Simulation summary

Within GGA-PBEsol, the band of the O-H stretch of hydrogen-bonded OH bonded to Si (one mode per cell) at the reacting site after the step O-MoOCl3* + NH3 → O-MoOCl2(NH2)* + HCl (earlier: MoOCl4 binds at O-H and loses Cl as HCl) on α-cristobalite SiO₂(101) surface with 4.9 single silanol groups per nm² (1.6 nm² surface cell) (remark: not checked against measurements; the product may have lower forms; rough, from few k-points) is found to have an infrared intensity (per cell, summed over both in-plane directions) of 1200 km/mol.